Calculations on Mg$_\text{Sc}$ in CdSc$_2$Se$_4$ (Fd$\bar{3}$m, #227) (at the defect's most favorable μ limit) with r2SCAN+rVV10 with HSE06 band edges yield a defect formation energy at the valence band maximum (q = 0) of 1.06 eV and a defect formation energy at the valence band maximum (q = -1) of 1.11 eV.

With r2SCAN, we obtain for transjordanite (Ni$_2$P) a theoretical band gap of 0.00 eV. In experiments on it, the band gap is 0 eV (metallic, no gap).

With r2SCAN, we obtain for a configurationally random alloy of ZnSe$_{0.891}$S$_{0.109}$ (F$\bar{4}$3m, #216) a mixing enthalpy ΔH$_{mix}$ of 3.0 meV/atom, an Ω (regular solution model) of 0.062 eV per shared site, a mass density of 5.17 g cm⁻³ and an excess volume relative to Vegard's law of -0.1 %.

Calculations on a (10$\bar{1}$4)-oriented surface of 9R-BaRuO$_3$ (R$\bar{3}$m, #166) (terminated by half a plane of O, with Ru beneath) with r2SCAN yield a perpendicular relaxation of the outermost oxygen atoms away from the slab's central plane of 0.52 Å.